Pt2Ga [Pmma] (r²SCAN geometry, b < c < a setting) was studied in LAK, where its ballistic conductance per unit area across the (111) plane equals 0.151 ×10¹⁵ S/m².

Within LAK on r2SCAN geometries, an O atom (bonded to 2 Ga and 1 Zn; 3.01 Å from the defect) at interstitial H (charge -1; as H on metal; nearest metals Zn at 1.7 Å, Zn at 1.8 Å, Ga at 3.0 Å, Ga at 3.0 Å and Zn at 3.2 Å) in InGaZnO4 in the amorphous state (remark: such values missed their lab check; a learned potential made the glass; usually not the lowest form at this charge) is found to have an oxygen-17 quadrupolar coupling C_Q of 3.76 MHz.